First-principles data

[GGA-PBEsol] AuPd (No. 166): average volume per atom = 15.7 Å³ per atom